First-principles data

Calculations on CoNiSi (space group Pnma) (at 10 GPa) with PBEsol yield a density of states within about 0.4 eV of the Fermi energy of 0.749 states/eV per atom. Calculations on Sc4FeAl3 (space group P4/mmm) (under biaxial strain of +1.6% in the (001) plane) with r2SCAN yield an average volume per atom of 18 Å^3/atom. Calculations on Na2Zn2AsP (space group P-4m2) with PBEsol yield an average volume per atom of 19 Å^3/atom. With PET-OMat-S (machine-learned potential), we obtain for CrGaAl2 (space group I4/mmm) a G_VRH of 75.64 GPa, an E_Hill of 184.4 GPa, a Poisson's ratio (Hill) of 0.219, a polycrystalline longitudinal elastic wave velocity vl of 6.456 km/s, a polycrystalline shear wave velocity of 3.874 km/s and a Debye temperature from elastic constants of 523.6 K.